{"formula": "amorphous phase of In-Ga-Zn-O with 1:1:2 cation stoichiometry", "case": "Zn atom (bonded to 5 O; to 4 O without the defect; 2.55 Å from the defect) at interstitial H (charge -1; as a hydroxyl; nearest metals Zn at 2.5 Å, Zn at 2.6 Å, Ga at 2.9 Å, In at 3.4 Å and Ga at 3.5 Å)", "xc": "r2SCAN", "remark": "such values missed their lab check; a learned potential made the glass; metals trap two of the electrons, and in HSE06 such forms are almost never as stable as charge +1", "quadrupole coupling C_Q of ⁶⁷Zn [MHz]": -8.8, "field-gradient asymmetry η": 0.85}
{"formula": "a-InGaZnO4 (low density, 4.75 g/cc)", "case": "Zn atom (bonded to 4 O; 4.00 Å from the defect) at interstitial H (charge -1; as a hydroxyl; nearest metals Zn at 2.5 Å, Zn at 2.5 Å, Zn at 3.2 Å, Ga at 3.6 Å and In at 3.6 Å)", "xc": "r2SCAN", "remark": "such values missed their lab check; a learned potential made the glass; metals trap two of the electrons, and in HSE06 such forms are almost never as stable as charge +1", "quadrupole coupling C_Q of ⁶⁷Zn [MHz]": 25.5, "field-gradient asymmetry η": 0.45}
{"formula": "amorphous phase of In-Ga-Zn-O with 1:1:4 cation stoichiometry", "case": "Zn atom (bonded to 4 O; 3.52 Å from the defect) at interstitial H (charge -1; as a hydroxyl; nearest metals Zn at 2.4 Å, Zn at 2.6 Å, Zn at 2.6 Å, Ga at 2.7 Å and In at 2.7 Å)", "xc": "LAK on r2SCAN geometries", "remark": "such values missed their lab check; a learned potential made the glass; the structure isn't a minimum in HSE06; it may ionize in a larger cell; metals trap two of the electrons, and in HSE06 such forms are almost never as stable as charge +1", "quadrupole coupling C_Q of ⁶⁷Zn [MHz]": 13.4}
{"formula": "amorphous phase of In-Ga-Zn-O with 5:1:3 cation stoichiometry", "case": "Zn atom (bonded to 3 O and 1 H; to 4 O without the defect; 1.66 Å from the defect) at interstitial H (charge -1; as H on metal; nearest metals Zn at 1.6 Å, Zn at 1.7 Å, Zn at 2.9 Å, In at 2.9 Å and Ga at 3.0 Å)", "xc": "r2SCAN", "remark": "such values missed their lab check; a learned potential made the glass; usually not the lowest form at this charge; the sign means little, as η is near 1", "quadrupole coupling C_Q of ⁶⁷Zn [MHz]": -17.0, "field-gradient asymmetry η": 0.96}
{"formula": "amorphous Ga-Zn oxide (Ga:Zn = 1:5)", "case": "Zn atom (bonded to 4 O; 3.68 Å from the defect) at interstitial H (charge +1; as a hydroxyl; nearest metals Ga at 2.3 Å, Zn at 2.6 Å, Ga at 2.7 Å, Zn at 2.9 Å and Zn at 3.1 Å)", "xc": "HSE06 on r2SCAN geometries", "remark": "such values missed their lab check; a learned potential made the glass", "quadrupole coupling C_Q of ⁶⁷Zn [MHz]": -27.4}
{"formula": "amorphous phase of In-Ga-Zn-O with 2:1:2 cation stoichiometry", "case": "Zn atom (bonded to 5 O; 3.14 Å from the defect) at interstitial H (charge -1; as a hydroxyl; nearest metals Zn at 2.5 Å, In at 2.7 Å, Ga at 2.7 Å, Ga at 2.9 Å and Ga at 3.0 Å)", "xc": "HSE06 on r2SCAN geometries", "remark": "such values missed their lab check; a learned potential made the glass; it may ionize in a larger cell; metals trap two of the electrons, and in HSE06 such forms are almost never as stable as charge +1; includes a lasting rearrangement of the glass", "quadrupole coupling C_Q of ⁶⁷Zn [MHz]": -15.9}
{"formula": "In-Zn-O in the amorphous phase (In:Zn at. ratio 1:1)", "case": "Zn atom (bonded to 4 O; 2.87 Å from the defect) at an O vacancy holding one H (charge -1; as H on metal; the missing O was bonded to 3 In and 1 Zn; nearest metals In at 1.7 Å, In at 2.3 Å, In at 2.5 Å, In at 2.5 Å and Zn at 3.5 Å)", "xc": "LAK on r2SCAN geometries", "remark": "such values missed their lab check; a learned potential made the glass; it may ionize in a larger cell; metals trap two of the electrons, and in HSE06 such forms are almost never as stable as charge +1", "quadrupole coupling C_Q of ⁶⁷Zn [MHz]": 29.5}
{"formula": "amorphous Ga-Zn oxide (Ga:Zn = 1:2)", "case": "Zn atom (bonded to 4 O; 3.79 Å from the defect) at an O vacancy (charge 0; the missing O was bonded to 1 Ga and 2 Zn; nearest metals Ga at 1.5 Å, Zn at 1.6 Å, Zn at 2.0 Å, Ga at 3.1 Å and Zn at 3.6 Å)", "xc": "LAK on r2SCAN geometries", "remark": "such values missed their lab check; a learned potential made the glass", "quadrupole coupling C_Q of ⁶⁷Zn [MHz]": 3.3}
{"formula": "amorphous phase of In-Ga-Zn-O with 1:2:1 cation stoichiometry", "case": "Zn atom (neighbours O at 1.91, 1.94, 1.96 and 2.15 Å; nearest metal Ga at 2.90 Å; 3.14 Å from the defect) at an O vacancy (charge +2; the missing O was bonded to 3 Ga; nearest metals Ga at 2.0 Å, Ga at 2.1 Å, Ga at 2.2 Å, Zn at 2.7 Å and Zn at 3.1 Å)", "xc": "HSE06 on r2SCAN geometries", "remark": "such values missed their lab check; a learned potential made the glass", "quadrupole coupling C_Q of ⁶⁷Zn [MHz]": 27.8, "field-gradient asymmetry η": 0.61}
{"formula": "amorphous In-Ga-Zn oxide (In:Ga:Zn = 5:1:6)", "case": "Zn atom (neighbours O at 1.93, 1.94 and 2.05 Å; H at 1.66 Å; nearest metal Zn at 2.92 Å; 1.66 Å from the defect) at interstitial H (charge -1; as H on metal; nearest metals Zn at 1.7 Å, In at 2.0 Å, In at 2.6 Å, Zn at 3.0 Å and Ga at 3.1 Å)", "xc": "r2SCAN", "remark": "such values missed their lab check; a learned potential made the glass; usually not the lowest form at this charge", "quadrupole coupling C_Q of ⁶⁷Zn [MHz]": 9.2, "field-gradient asymmetry η": 0.53}